| compound | space group | method | remark | formation energy from the elements [eV per atom] |
|---|---|---|---|---|
| Mg2PI | R3m, no. 160 | r2SCAN | doubtful: it includes the strain energy of another functional's geometry | -0.81 |
| HfNb3Ge4 | Pmmn, no. 59 | PBE | doubtful: it includes the strain energy of another functional's geometry | -0.27 |